Simulation summary

In5GaTe8 in I-4, +3% uniaxial strain along [001]; DFT (r2SCAN); ⟨ε⊥⟩: -0.927 %
trigonal Ge2Sb2Se5 in P-3m1, No. 164, under uniaxial strain of -1% in the [1-100] direction; rev-vdW-DF2; ⟨ε⊥⟩: 0.336 %
tetragonal Al4In2CdLa in P4/mmm, No. 123, under uniaxial strain of -1.5% in the [110] direction; DFT (r2SCAN); ⟨ε⊥⟩: 0.539 %
Sb2Se2Te in R-3m, +2% uniaxial strain along [11-20]; HSE06+D3; ⟨ε⊥⟩: -0.649 %
tetragonal SnMnNa2Se4 in I-4, No. 82, under uniaxial strain of +2.4% in the [001] direction; DFT (PBEsol); ⟨ε⊥⟩: -0.732 %
tetragonal Cd5OTe4 in I-4m2, No. 119, under uniaxial strain of -3.6% in the [001] direction; DFT (r2SCAN); ⟨ε⊥⟩: 1.281 %
tetragonal NbRbCsCl4Br2 in I-4m2, No. 119, under uniaxial strain of -3% in the [001] direction; DFT (r2SCAN); ⟨ε⊥⟩: 1.073 %
tetragonal InAg2CuBa in I4mm, No. 107, under uniaxial strain of -1.5% in the [001] direction; DFT (r2SCAN); ⟨ε⊥⟩: 0.548 %
tetragonal In5Pd in P4/mmm, No. 123, under uniaxial strain of -0.75% in the [110] direction; DFT (r2SCAN); ⟨ε⊥⟩: 0.273 %
4H-Ag in P63/mmc, No. 194, under uniaxial strain of +2% in the [11-20] direction; DFT (r2SCAN); ⟨ε⊥⟩: -0.782 %
hexagonal WSi2 in P6222, No. 180, under uniaxial strain of +2% in the [0001] direction; DFT (r2SCAN); ⟨ε⊥⟩: -0.530 %
Ti3Cu4 in I4/mmm, -0.8% uniaxial strain along [001]; DFT (r2SCAN); ⟨ε⊥⟩: 0.272 %
rhombohedral Ni3PtBa2 in R-3m, No. 166, under uniaxial strain of -1% in the [0001] direction; DFT (r2SCAN); ⟨ε⊥⟩: 0.385 %
Zn4Cu3 in I4/mmm, +3% uniaxial strain along [110]; DFT (r2SCAN); ⟨ε⊥⟩: -0.811 %
Nb3TeI7 in P3m1, -1.6% uniaxial strain along [11-20]; r2SCAN+D3(BJ); ⟨ε⊥⟩: 0.343 %
tetragonal ZnFe2RuC in P4/mmm, No. 123, under uniaxial strain of +2.4% in the [001] direction; DFT (PBEsol); ⟨ε⊥⟩: -0.464 %
Ta2Co in I4/mcm, -1.6% uniaxial strain along [001]; DFT (r2SCAN); ⟨ε⊥⟩: 0.437 %
tetragonal AgBa2SbO6 in I4/m, No. 87, under uniaxial strain of +1.2% in the [001] direction; hybrid DFT (HSE06); ⟨ε⊥⟩: -0.300 %
Mn2FePtPd2 in P4mm, +3% uniaxial strain along [110]; DFT (r2SCAN) (remark: not the ground state); ⟨ε⊥⟩: -0.817 %
tetragonal Zn2CuCaSe4 in I-42m, No. 121, under uniaxial strain of +1.2% in the [110] direction; DFT (r2SCAN); ⟨ε⊥⟩: -0.510 %
rhombohedral ordered Mg0.8Zn0.2S in R3m, No. 160, under uniaxial strain of -0.75% in the [11-20] direction; hybrid DFT (HSE06); ⟨ε⊥⟩: 0.242 %
trigonal Al2Ga2NP3 in P3m1, No. 156, under uniaxial strain of -1.5% in the [0001] direction; hybrid DFT (HSE06); ⟨ε⊥⟩: 0.374 %
triclinic C4H5NO4Se in P-1, No. 2, under uniaxial strain of +0.8% in the [010] direction; rVV10 (remark: doubtful: a label or description may not fit the structure that was computed); ⟨ε⊥⟩: -0.256 %
tetragonal Mo5W4Nb in P4/mmm, No. 123, under uniaxial strain of -2% in the [001] direction; DFT (r2SCAN); ⟨ε⊥⟩: 0.482 %
15R-ZnS, under uniaxial strain of +1.5% in the [0001] direction; hybrid DFT (HSE06); ⟨ε⊥⟩: -0.358 %
Rh4NiCu in P3m1, -2.4% uniaxial strain along [0001]; DFT (PBEsol); ⟨ε⊥⟩: 0.735 %
Pb2CGe in R3m, -0.75% uniaxial strain along [0001]; DFT (r2SCAN); ⟨ε⊥⟩: 0.194 %
rhombohedral Ti2W3Si2C7 in R3m, No. 160, under uniaxial strain of +2% in the [0001] direction; DFT (r2SCAN); ⟨ε⊥⟩: -0.624 %
tetragonal GaNbZr in I4/mmm, No. 139, under uniaxial strain of +3% in the [110] direction; DFT (r2SCAN); ⟨ε⊥⟩: -0.511 %
rhombohedral ordered Cd0.25Hg0.75S in R3m, No. 160, under uniaxial strain of +1.6% in the [1-100] direction; DFT (r2SCAN); ⟨ε⊥⟩: -0.603 %
LiNbO2 in P63/mmc, +3% uniaxial strain along [1-100]; hybrid DFT (HSE06); ⟨ε⊥⟩: -0.515 %
1T-TiS2, under uniaxial strain of +2% in the [0001] direction; r2SCAN+D3(BJ); ⟨ε⊥⟩: -0.104 %